Simulation summary

When HF* → F* + H* on W(110) is calculated with RPBE//rev-vdW-DF2 (remark: not checked against measurements), the surface reaction energy ΔE, each adsorbate in its own cell is -1.44 eV. We ran rev-vdW-DF2 on the elementary step *CH3C(O)2CHC(CH3)O → *acac + *O over Ru(10-11) (acac: acetylacetonate) (remark: not checked against measurements) and found that its surface reaction energy ΔE, each adsorbate in its own cell is -1.02 eV.